Simulation summary

RbCdYF₆ [P312, no. 149] by GGA-PBEsol => G_H 10.06 GPa, aggregate Young's modulus Y (VRH) 26.58 GPa, c11 56.14 GPa, c12 34.29 GPa, c13 16.29 GPa
CaZn₃O₄ [Amm2, no. 38] by rigid-ion Morse (force field) => G_H 17.53 GPa, aggregate Young's modulus Y (VRH) 49.93 GPa, Hill-averaged Poisson ratio 0.424, longitudinal acoustic velocity (polycrystalline average) 5.424 km s⁻¹, transverse acoustic velocity v_T in polycrystalline form 1.967 km s⁻¹, elastic-constant Debye temperature T_D 277.6 K